| crystal | space group | case | theory | remark | result |
|---|---|---|---|---|---|
| pyrite-type GeN2 | Pa-3 | Mg substituting for Ge, 25% Mg | r2SCAN | doubtful: the moment doesn't fit the electron count, so bands are partly filled on this k-mesh | net μ_spin per cell 1.483 μB; largest on-site spin moment 0.173 μB |
| double perovskite Sr2CoNbO6 | Fm-3m | neutral lithium in an interstitial position (Li(i)), cell size N_atoms = 40 | r2SCAN | - | net μ_spin per cell 15 μB; largest on-site spin moment 3.013 μB |
| CdZn2SSe2 | I-4m2 | bismuth replacing selenium (BiSe), 1 of 10 replaced | LDA | - | net μ_spin per cell 0.984 μB; largest on-site spin moment 0.401 μB |
| wolframite-type iron vanadate | - | neutral iron vacancy (Vac(Fe)), cell size N_atoms = 24 | r2SCAN | not the ground state | net μ_spin per cell 12 μB; largest on-site spin moment 3.914 μB |
| K2LiGaAs2 | Cmce | Pb substituting for Ga, 1 in 4 | r2SCAN+rVV10 | doubtful: the moment doesn't fit the electron count, so bands are partly filled on this k-mesh | net μ_spin per cell 0.875 μB; largest on-site spin moment 0.101 μB |
| Ta2O5 (tantalum pentoxide) | Pmmn | carbon replacing oxygen (CO) (site 3 of 3), with 5% carbon | r2SCAN-L | - | net μ_spin per cell 0.000 μB; largest on-site spin moment 0.025 μB |
| K2NiF4-type Rb2NiF4 | - | neutral nickel vacancy (VNi), cell size N_atoms = 28 | HSE06 | - | net μ_spin per cell 0.000 μB; largest on-site spin moment 1.732 μB |
| MnPd9Au2 | P4/mmm | silver replacing gold (AgAu), 1 of 4 replaced | WC | doubtful | net μ_spin per cell 9.992 μB |
| Cs2AgNbSe4 | Fddd | tungsten replacing niobium (WNb), 1 of 4 replaced | revM06 | - | net μ_spin per cell 1 μB |
| H2Pb3O3I2 | P-1 | neutral iodine vacancy (VI) (1-fold site), cell size N_atoms = 40 | r2SCAN+rVV10 | - | net μ_spin per cell 1 μB; largest on-site spin moment 0.120 μB |
| β-gallium selenide | - | silver replacing selenium (AgSe), 1 of 16 replaced | r2SCAN+D3(BJ) | doubtful: the moment doesn't fit the electron count, so bands are partly filled on this k-mesh | net μ_spin per cell 0.778 μB; largest on-site spin moment 0.079 μB |
| Al2CO | P-4m2 | N substituting for C, 1 in 8 | r2SCAN | doubtful | net μ_spin per cell 0.333 μB; largest on-site spin moment 0.004 μB |
| MgSnC2O6 | R-3 | aluminum replacing carbon (AlC), 1 of 14 replaced | PBEsol | - | net μ_spin per cell 1 μB; largest on-site spin moment 0.062 μB |
| Rb2PdF2Cl2 | Pmm2 | neutral chlorine vacancy (VCl), cell size N_atoms = 28 | r2SCAN+D3(BJ) | - | net μ_spin per cell 1 μB; largest on-site spin moment 0.652 μB |
| HfTi2Pt4Sb4 | I-42m | niobium replacing titanium (NbTi), 1 of 8 replaced | r2SCAN+D3(BJ)-ATM | doubtful: the moment doesn't fit the electron count, so bands are partly filled on this k-mesh | net μ_spin per cell 0.750 μB; largest on-site spin moment 0.433 μB |
| MgZn7O8 | Cm | neutral Zn vacancy (site 1 of 7), 32-atom cell | PBEsol+D3 | doubtful: the moment doesn't fit the electron count, so bands are partly filled on this k-mesh | net μ_spin per cell 1.875 μB; largest on-site spin moment 0.396 μB |
| chalcopyrite AgAlSe2 | I-42d | Ge substituting for Al, 1 in 10 | PBEsol | - | net μ_spin per cell 0.926 μB; largest on-site spin moment 0.134 μB |
| monoclinic zirconia | P21/c | ruthenium replacing zirconium (RuZr), with 25% ruthenium | r2SCAN+SOC | - | net μ_spin per cell 1.992 μB; largest on-site spin moment 1.512 μB; largest magnitude of the atomic orbital moment μ_L 0.037 μB |
| Nb2VO6 | P42/mnm | indium replacing vanadium (In(V)), 1 of 4 replaced | HSE03 | not the ground state | net μ_spin per cell 9.987 μB; largest on-site spin moment 2.186 μB |
| Ba2LaRuO6 | P-1 | selenium replacing oxygen (SeO) (site 3 of 3), 1 of 24 replaced | LDA | not the ground state; doubtful | net μ_spin per cell 6 μB; largest on-site spin moment 1.837 μB |
| K4CdCl6 (potassium hexachlorocadmate) | R-3c | neutral cadmium-on-potassium antisite (CdK) (8-fold site), cell size N_atoms = 44 | Hartree-Fock | - | net μ_spin per cell 1 μB; largest on-site spin moment 0.453 μB |
| ordered BaSe0.5Te0.5 | R-3m | bismuth replacing tellurium (BiTe), 1 of 7 replaced | HSE06+SOC | - | net μ_spin per cell 1 μB; largest on-site spin moment 0.301 μB; largest magnitude of the atomic orbital moment μ_L 0.289 μB |
| ordered Mg0.75Cd0.125Zn0.125O | C2/m | neutral fluorine in an interstitial position (F(i)), cell size N_atoms = 32 | BEEF-vdW | - | net μ_spin per cell 1 μB; largest on-site spin moment 0.465 μB |
| Sc6NiGa2 | P-62m | neutral nickel-on-scandium antisite (NiSc) (13-fold site), cell size N_atoms = 27 | PBEsol | doubtful | net μ_spin per cell 2.401 μB |
| SrBi2SnO6 | R3 | neutral bismuth vacancy (VBi) (site 1 of 2), cell size N_atoms = 30 | r2SCAN | doubtful: two programs disagree under PBEsol | net μ_spin per cell 1 μB |
| zinc-blende boron nitride | - | cobalt replacing boron (CoB), 1 of 27 replaced | PBEsol | - | net μ_spin per cell 2 μB; largest on-site spin moment 1.244 μB |
| ordered In0.5Ga0.125Al0.375N | Pm | neutral indium vacancy (VIn) (site 4 of 4), cell size N_atoms = 32 | r2SCAN+rVV10 | - | net μ_spin per cell 3 μB; largest on-site spin moment 0.613 μB |
| RbFeS2O8 | P-3 | neutral Fe-on-S antisite, 36-atom cell | LDA+U | not the ground state | net μ_spin per cell 17 μB; largest on-site spin moment 4.175 μB |
| La2BiSbTe2 | P-4m2 | tungsten replacing bismuth (WBi), 1 of 4 replaced | HSE12 | doubtful | net μ_spin per cell 5 μB |
| α-PbO2-type germanium dioxide | - | magnesium replacing germanium (MgGe), 1 of 8 replaced | r2SCAN | - | net μ_spin per cell 2 μB; largest on-site spin moment 0.419 μB |
| CdAs2 | I4122 | Pb substituting for As, 1 in 16 | HLE17 | - | net μ_spin per cell 0.999 μB; largest on-site spin moment 0.200 μB |
| YS2 | C2/m | Zr substituting for Y, 1 in 8 | OFR2 | - | net μ_spin per cell 0.999 μB; largest on-site spin moment 0.458 μB |